Simulation summary

r2SCAN gives Ba₅Sr₇ (space group C2/m) an electrons per atom (filled shells, Ba 5p) of 6.0 and a band centre from the Fermi level (filled shells, Ba 5p) of -14.63 eV.
r2SCAN gives Y₃RhIr₂Zn₂Sn (space group Amm2) an interband ε2 (0.5 eV) of 94, an interband ε2 (0.75 eV) of 62, an interband ε2 (1 eV) of 36, an interband ε2 (1.25 eV) of 29, an interband ε2 (1.5 eV) of 28 and an interband ε2 (2 eV) of 16.
r2SCAN predicts that B₂SO₆ (space group Ibam) has a shear modulus of 56.7 GPa, a Young's modulus of 138 GPa, a Poisson ratio of 0.22, a density of 2.86 g/cm³, a hydrostatic bulk modulus of 76.6 GPa and a universal anisotropy index of 1.6.
r2SCAN predicts that TiPd₆Tl (space group P4/mmm) has a nearest neighbours (Pd–Pd) of 2.72 Å, a nearest neighbours (Ti–Pd) of 2.72 Å and a nearest neighbours (Pd–Tl) of 2.81 Å.